First-principles data

InGaZnO4 (amorphous), Zn atom (neighbours O at 1.97, 1.99, 2.02, 2.23 and 2.33 Å; nearest metal Zn at 2.78 Å; 3.89 Å from the defect) at interstitial H (charge +1; as a hydroxyl; nearest metals Ga at 2.3 Å, Ga at 2.4 Å, Zn at 2.6 Å, Zn at 2.6 Å and Ga at 2.9 Å)
functional: HSE06 on r2SCAN geometries
remark: such values missed their lab check; a learned potential made the glass
C_Q(⁶⁷Zn): 18.3 MHz
ηQ: 0.04

amorphous In-Ga-Zn oxide (In:Ga:Zn = 5:1:6), Zn atom (bonded to 5 O at 1.99 to 2.10 Å), defect-free, quenched sample 3
functional: r2SCAN with semicore states
remark: such values missed their lab check; a learned potential made the glass
C_Q(⁶⁷Zn): 23.6 MHz

amorphous oxide with a metal composition of In:Ga:Zn = 2:1:3, Zn atom (bonded to 4 O; 3.86 Å from the defect) at an O vacancy holding two H (charge 0; as two H on metals; the missing O was bonded to 1 In, 1 Ga and 2 Zn; nearest metals Ga at 1.9 Å, Zn at 2.1 Å, Zn at 2.1 Å, In at 2.4 Å and Zn at 3.3 Å)
functional: HSE06 on r2SCAN geometries
remark: such values missed their lab check; a learned potential made the glass
C_Q(⁶⁷Zn): 25.8 MHz

amorphous indium-zinc oxide (1:2 In:Zn), Zn atom (bonded to 4 O; 3.39 Å from the defect) at interstitial H (charge -1; as H on metal; nearest metals Zn at 1.5 Å, In at 2.2 Å, Zn at 2.5 Å, In at 2.6 Å and Zn at 2.8 Å)
functional: r2SCAN
remark: such values missed their lab check; a learned potential made the glass; usually not the lowest form at this charge; includes a lasting rearrangement of the glass
C_Q(⁶⁷Zn): -16.4 MHz
ηQ: 0.41

amorphous In-Ga-Zn oxide (In:Ga:Zn = 3:1:1), Zn atom (bonded to 4 O at 1.88 to 2.07 Å), defect-free, quenched sample 2
functional: r2SCAN
remark: such values missed their lab check; a learned potential made the glass
C_Q(⁶⁷Zn): 22.8 MHz
ηQ: 0.88

amorphous In-Zn oxide (In:Zn = 5:1), Zn atom (bonded to 5 O; 2.89 Å from the defect) at interstitial H (charge +1; as a hydroxyl; nearest metals In at 2.4 Å, Zn at 2.5 Å, In at 2.6 Å, Zn at 2.9 Å and In at 3.2 Å)
functional: LAK on r2SCAN geometries
remark: such values missed their lab check; a learned potential made the glass
C_Q(⁶⁷Zn): 16.8 MHz

amorphous gallium-zinc oxide (2:1 Ga:Zn), Zn atom (bonded to 4 O; 3.61 Å from the defect) at an O vacancy holding one H (charge +1; as H on metal; the missing O was bonded to 3 Ga; nearest metals Ga at 1.9 Å, Ga at 2.4 Å, Ga at 2.6 Å, Ga at 3.0 Å and Zn at 3.3 Å)
functional: HSE06 on r2SCAN geometries
remark: such values missed their lab check; a learned potential made the glass; includes a lasting rearrangement of the glass
C_Q(⁶⁷Zn): -36.0 MHz

amorphous indium-zinc oxide (1:1 In:Zn), Zn atom (bonded to 5 O; to 4 O without the defect; 3.12 Å from the defect) at an O vacancy holding one H (charge -1; as H on metal; the missing O was bonded to 3 In and 1 Zn; nearest metals In at 1.7 Å, In at 2.3 Å, In at 2.5 Å, In at 2.5 Å and Zn at 3.5 Å)
functional: LAK on r2SCAN geometries
remark: such values missed their lab check; a learned potential made the glass; it may ionize in a larger cell; metals trap two of the electrons, and in HSE06 such forms are almost never as stable as charge +1
C_Q(⁶⁷Zn): -18.8 MHz

amorphous oxide with a metal composition of In:Ga:Zn = 4:2:3, Zn atom (bonded to 5 O; 3.08 Å from the defect) at an O vacancy holding one H (charge -1; as H on metal; the missing O was bonded to 2 In and 1 Zn; nearest metals In at 1.7 Å, In at 2.1 Å, Zn at 2.1 Å, In at 3.4 Å and In at 3.5 Å)
functional: r2SCAN
remark: such values missed their lab check; a learned potential made the glass; metals trap two of the electrons, and in HSE06 such forms are almost never as stable as charge +1
C_Q(⁶⁷Zn): -12.5 MHz
ηQ: 0.79

amorphous oxide with a metal composition of In:Ga:Zn = 3:1:2, Zn atom (bonded to 6 O at 1.98 to 2.34 Å), defect-free, melt-quenched sample 5
functional: LAK on r2SCAN geometries
remark: such values missed their lab check; a learned potential made the glass
C_Q(⁶⁷Zn): 15.1 MHz

amorphous oxide with a metal composition of In:Ga:Zn = 1:3:2, Zn atom (bonded to 3 O and 1 H; to 4 O without the defect; 1.71 Å from the defect) at an O vacancy holding two H (charge 0; as two H on metals; the missing O was bonded to 2 Ga and 1 Zn; nearest metals Ga at 1.9 Å, Ga at 2.0 Å, Zn at 2.2 Å, Ga at 3.1 Å and Ga at 3.2 Å)
functional: r2SCAN
remark: such values missed their lab check; a learned potential made the glass
C_Q(⁶⁷Zn): 19.9 MHz
ηQ: 0.71

amorphous oxide with a metal composition of In:Ga:Zn = 1:3:6, Zn atom (bonded to 4 O; 3.90 Å from the defect) at an O vacancy holding one H (charge -1; as H on metal; the missing O was bonded to 1 In, 2 Ga and 1 Zn; nearest metals Ga at 1.7 Å, Ga at 1.7 Å, Zn at 1.9 Å, In at 2.6 Å and Ga at 3.2 Å)
functional: LAK on r2SCAN geometries
remark: such values missed their lab check; a learned potential made the glass; metals trap two of the electrons, and in HSE06 such forms are almost never as stable as charge +1
C_Q(⁶⁷Zn): -29.1 MHz

amorphous indium-zinc oxide (1:3 In:Zn), Zn atom (bonded to 4 O; 2.62 Å from the defect) at interstitial H (charge +1; as a hydroxyl; nearest metals Zn at 2.3 Å, Zn at 2.4 Å, Zn at 2.5 Å, Zn at 2.6 Å and Zn at 2.7 Å)
functional: HSE06 on r2SCAN geometries
remark: such values missed their lab check; a learned potential made the glass
C_Q(⁶⁷Zn): 17.5 MHz

amorphous In-Ga-Zn oxide (In:Ga:Zn = 1:1:4), Zn atom (bonded to 4 O; 3.73 Å from the defect) at interstitial H (charge +1; as a hydroxyl; nearest metals Zn at 2.3 Å, Zn at 2.4 Å, Zn at 2.4 Å, In at 2.5 Å and Zn at 2.6 Å)
functional: r2SCAN
remark: such values missed their lab check; a learned potential made the glass; includes a lasting rearrangement of the glass
C_Q(⁶⁷Zn): -16.1 MHz
ηQ: 0.85

amorphous gallium-zinc oxide (5:1 Ga:Zn), Zn atom (bonded to 5 O at 1.90 to 2.29 Å), defect-free, melt-quenched sample 2
functional: r2SCAN
remark: such values missed their lab check; a learned potential made the glass
C_Q(⁶⁷Zn): -23.9 MHz
ηQ: 0.45

amorphous gallium-zinc oxide (1:2 Ga:Zn), Zn atom (bonded to 3 O and 1 H; to 5 O without the defect; 1.78 Å from the defect) at an O vacancy holding two H (charge 0; as two H on metals; the missing O was bonded to 2 Ga and 1 Zn; nearest metals Ga at 1.8 Å, Zn at 2.0 Å, Zn at 2.5 Å, Zn at 2.6 Å and Zn at 3.5 Å)
functional: LAK on r2SCAN geometries
remark: such values missed their lab check; a learned potential made the glass; includes a lasting rearrangement of the glass
C_Q(⁶⁷Zn): 22.7 MHz

amorphous In-Ga-Zn oxide (In:Ga:Zn = 2:1:1), Zn atom (neighbours O at 1.86, 1.87 and 1.89 Å; nearest metal Zn at 3.18 Å; 2.5 Å from the defect) at interstitial H (charge +1; as a hydroxyl; nearest metals Zn at 2.5 Å, In at 2.6 Å, In at 2.7 Å, In at 2.9 Å and In at 3.2 Å)
functional: LAK on r2SCAN geometries
remark: such values missed their lab check; a learned potential made the glass
C_Q(⁶⁷Zn): 52.3 MHz
ηQ: 0.11

amorphous oxide with a metal composition of In:Ga:Zn = 1:1:2, Zn atom (bonded to 4 O; 2.60 Å from the defect) at interstitial H (charge +1; as a hydroxyl; nearest metals Zn at 2.3 Å, Zn at 2.6 Å, Zn at 2.6 Å, In at 2.7 Å and In at 2.8 Å)
functional: r2SCAN
remark: such values missed their lab check; a learned potential made the glass
C_Q(⁶⁷Zn): -25.0 MHz
ηQ: 0.58

amorphous gallium-zinc oxide (1:5 Ga:Zn), Zn atom (bonded to 4 O at 1.96 to 2.17 Å), defect-free, melt-quenched sample 1
functional: r2SCAN with semicore states
remark: such values missed their lab check; a learned potential made the glass; the sign means little, as η is near 1
C_Q(⁶⁷Zn): -15.2 MHz

amorphous indium-zinc oxide (2:1 In:Zn), Zn atom (bonded to 4 O; 3.42 Å from the defect) at an O vacancy (charge 0; the missing O was bonded to 3 In; nearest metals In at 1.4 Å, In at 2.1 Å, In at 2.4 Å, In at 3.3 Å and In at 3.3 Å)
functional: r2SCAN
remark: such values missed their lab check; a learned potential made the glass
C_Q(⁶⁷Zn): 25.3 MHz
ηQ: 0.66

amorphous oxide with a metal composition of In:Ga:Zn = 2:2:1, Zn atom (bonded to 4 O at 1.93 to 2.14 Å), defect-free, melt-quenched sample 3
functional: HSE06 on r2SCAN geometries
remark: such values missed their lab check; a learned potential made the glass
C_Q(⁶⁷Zn): 21.3 MHz

amorphous oxide with a metal composition of In:Ga:Zn = 10:1:1, Zn atom (neighbours O at 1.91, 1.93, 1.98 and 2.03 Å; nearest metal In at 3.05 Å; 2.22 Å from the defect) at interstitial H (charge +1; as a hydroxyl; nearest metals Zn at 2.2 Å, In at 2.6 Å, In at 2.7 Å, In at 2.8 Å and In at 2.9 Å)
functional: r2SCAN
remark: such values missed their lab check; a learned potential made the glass; the sign means little, as η is near 1
C_Q(⁶⁷Zn): -25.1 MHz
ηQ: 0.95

amorphous oxide with a metal composition of In:Ga:Zn = 5:1:3, Zn atom (bonded to 4 O; 3.64 Å from the defect) at interstitial H (charge -1; as H on metal; nearest metals Zn at 1.7 Å, In at 2.0 Å, In at 3.0 Å, Zn at 3.1 Å and In at 3.5 Å)
functional: HSE06 on r2SCAN geometries
remark: such values missed their lab check; a learned potential made the glass; usually not the lowest form at this charge
C_Q(⁶⁷Zn): 28.0 MHz

amorphous gallium-zinc oxide (1:1 Ga:Zn), Zn atom (bonded to 4 O; 3.30 Å from the defect) at interstitial H (charge -1; as H on metal; nearest metals Zn at 1.7 Å, Zn at 1.9 Å, Ga at 2.4 Å, Ga at 3.2 Å and Zn at 3.3 Å)
functional: r2SCAN
remark: such values missed their lab check; a learned potential made the glass; usually not the lowest form at this charge; the sign means little, as η is near 1
C_Q(⁶⁷Zn): -21.9 MHz
ηQ: 0.96